Simulation summary

With r2SCAN+U, we obtain for GdTiSiO5 [Pbam] a bulk modulus of 194 GPa.

With DFT-r2SCAN, we obtain for LiMg11Zn4Te16 [I-42m] a bulk modulus of 38 GPa.

Calculations on ordered BeSn0.5Si0.5N2 [Pc] with DFT-r2SCAN yield a bulk modulus of 197 GPa.

Calculations on Mg2NiIrAl [I4mm] with DFT-r2SCAN yield a bulk modulus of 95 GPa.

With DFT-r2SCAN, we obtain for LaIrO3 [Pnma] a bulk modulus of 202 GPa.

With DFT-r2SCAN, we obtain for In6Zr9N13 [R3m] a bulk modulus of 119 GPa.

Calculations on BiAlSn6O16 [C2/m] with DFT-r2SCAN yield a bulk modulus of 198 GPa.

With r2SCAN+rVV10, we obtain for Sr2In2S3 [I213] a bulk modulus of 39 GPa.

Calculations on ordered ZrGe0.125Si0.875 [P21/m] with DFT-r2SCAN yield a bulk modulus of 147 GPa.

Calculations on Li3Mn4O8 [P43212] with r2SCAN+U yield a bulk modulus of 110 GPa.

Calculations on Ni6IrIn [Fm-3m] with DFT-r2SCAN yield a bulk modulus of 207 GPa.

With DFT-r2SCAN, we obtain for gamma-CuTi-type TiAg a bulk modulus of 115 GPa.

With r2SCAN+rVV10, we obtain for PbTiSnO6 [P21/c] a bulk modulus of 186 GPa.

Calculations on NiPd3Si4 [C2/m] with DFT-r2SCAN yield a bulk modulus of 159 GPa.

Calculations on CdZn15 [P-6m2] with r2SCAN+rVV10 yield a bulk modulus of 77 GPa.

Calculations on Pb3P4O13 [P1] with DFT-r2SCAN yield a bulk modulus of 59 GPa.

With DFT-r2SCAN, we obtain for Ac2MgSiN4 [P21/m] a bulk modulus of 121 GPa.

Calculations on Co4NbTe4 [I4/m] with DFT-r2SCAN yield a bulk modulus of 49 GPa.

With r2SCAN+rVV10, we obtain for MgInO(PO4) [Pnma] a bulk modulus of 126 GPa.

Calculations on Nb16N17 [I-4m2] with DFT-r2SCAN yield a bulk modulus of 330 GPa.

Calculations on NiMnF8 [C2/m] with r2SCAN+rVV10 yield a bulk modulus of 40 GPa.

Calculations on ordered RbIn0.5Ga0.5F3 [Fm-3m] with DFT-r2SCAN yield a bulk modulus of 43 GPa.

Calculations on TaNb2B6 [P6/mmm] with DFT-r2SCAN yield a bulk modulus of 303 GPa.

With DFT-r2SCAN, we obtain for Zr2MoBN2 [Cmcm] a bulk modulus of 279 GPa.